Calculated properties

- TaRh [No. 123]: MACE-MPA-0 (machine-learned potential) (remark: without LO-TO splitting) highest-frequency Γ mode without LO–TO splitting 173 cm^-1
- RuAl3 [No. 63]: PBEsol volume per atom 14.9 Å³ per atom
- Co8B3C [No. 89]: LDA D(E) averaged from about 0.4 eV below to about 0.4 eV above EF 1.104 states/eV per atom, spin polarization near the Fermi level -38.51 %, largest local magnetic moment (spin contribution) 0.766 μB
- TiAu4 [I4/m]: optB88-vdW D(E) averaged from about 0.2 eV below to about 0.2 eV above EF 0.756 states/eV per atom